* P21/c HfO2 co-doped with 3.12% Al on the cation sublattice and 1.56% H on the anion sublattice, fully relaxed, single Hf31AlO63H SQS: DFT (LDA) (remark: not checked against measurements) total energy relative to the ferroelectric orthorhombic phase (Pca21) -43.4 meV per formula unit
* monoclinic (P21/c) Hf0.5Zr0.5O2 with Sc on 9.38% of the cation sites and P on 9.38% of the cation sites, stress-free, one quasi-random Hf13Zr13Sc3P3O64 cell: DFT-PBEsol (remark: not checked against measurements) total energy relative to the ferroelectric orthorhombic phase (Pca21) -84.0 meV per formula unit
* antipolar orthorhombic (Pbca) ZrO2 with N on 3.12% of the anion sites and H on 3.12% of the anion sites, unstrained Zr32O60N2H2 supercell: r2SCAN+rVV10 (remark: not checked against measurements) total energy relative to the ferroelectric orthorhombic phase (Pca21) -11.5 meV per formula unit
* antipolar orthorhombic (Pbca) Hf0.5Zr0.5O2 with N on 1.56% of the anion sites and F on 1.56% of the anion sites, fully relaxed, single Hf16Zr16O62NF SQS: DFT-PBEsol (remark: not checked against measurements) total energy relative to the ferroelectric orthorhombic phase (Pca21) -13.4 meV per formula unit
* Ca/Nb co-doped tetragonal ZrO2 (P42/nmc) with 3.12% Ca and 6.25% Nb on the cation sites, fully relaxed, single Zr29Nb2CaO64 SQS: DFT (r2SCAN) (remark: the same calculation in r2SCAN+rVV10 missed its lab check) total energy relative to the ferroelectric orthorhombic phase (Pca21) 19.2 meV per formula unit
* HfO2 + 6.25 at.% Sr + 6.25 at.% W (cation basis), orthorhombic Pbca, antipolar, fully relaxed, single Hf28Sr2W2O64 SQS: DFT (r2SCAN) (remark: not checked against measurements) total energy relative to the ferroelectric orthorhombic phase (Pca21) -12.9 meV per formula unit
* monoclinic HfO2 (P21/c) alloyed with Ca and Nb at 3.12% and 6.25% of the metal sites, respectively, fully relaxed, single Hf29Nb2CaO64 SQS: DFT (LDA) (remark: not checked against measurements) total energy relative to the ferroelectric orthorhombic phase (Pca21) -46.3 meV per formula unit
* monoclinic HfO2 (P21/c) alloyed with Y and W at 6.25% and 3.12% of the metal sites, respectively, fully relaxed, single Hf29Y2WO64 SQS: DFT (LDA) (remark: not checked against measurements) total energy relative to the ferroelectric orthorhombic phase (Pca21) -41.1 meV per formula unit
* ZrO2 + 3.12 at.% Zn + 3.12 at.% Mo (cation basis), orthorhombic Pbca, antipolar, fully relaxed, single Zr30ZnMoO64 SQS: HSE06 on r2SCAN+rVV10 geometries (remark: not checked against measurements) total energy relative to the ferroelectric orthorhombic phase (Pca21) -4.4 meV per formula unit
* antipolar orthorhombic (Pbca) ZrO2 with Ba on 6.25% of the cation sites and Nb on 12.5% of the cation sites, stress-free, one quasi-random Zr26Nb4Ba2O64 cell: DFT (r2SCAN) (remark: not checked against measurements) total energy relative to the ferroelectric orthorhombic phase (Pca21) -11.9 meV per formula unit